Calculated properties

r2SCAN on HSE06 geometries gives V_{Ge} in zinc-blende SiGe (an ordered alloy, charge -1, spin 1/2, about Cs symmetry, nucleus: Ge with 4 Si at 2.40 to 2.42 Å, 6.26 Å from the atom with the most spin) (remark: a lower, rearranged state exists; the state is in doubt; the ground state is unsure; the isotropic part lacks core polarization) an a_iso(⁷³Ge) of -4.06 MHz and a b(⁷³Ge) (hyperfine tensor with A∥ = a + 2b) of -0.92 MHz.
hybrid DFT (HSE06) predicts that V_{Ge} in diamond-cubic germanium (Fd-3m) (at the measured lattice, charge -3, spin 1/2, about C1 symmetry, nucleus: Ge with 4 Ge at 2.46 to 2.54 Å, 5.57 Å from the atom with the most spin) (remark: probably depends on the cell's size; sensitive to the k-mesh; rough, as it's sensitive to the k-mesh; the isotropic part lacks core polarization) has an a_iso(⁷³Ge) of -25.1 MHz and a b(⁷³Ge) (hyperfine tensor with A∥ = a + 2b) of -3.41 MHz.
hybrid DFT (HSE06) gives interstitial H in α-quartz GeO2 (P3121) (charge 0, spin 1/2, about C1 symmetry, nucleus: Ge with 4 O at 1.73 to 1.75 Å, 3.21 Å from the atom with the most spin) (remark: this charge is never the stable one; the isotropic part lacks core polarization) an a_iso(⁷³Ge) of -39.8 MHz and a b(⁷³Ge) (hyperfine tensor with A∥ = a + 2b) of -1.05 MHz.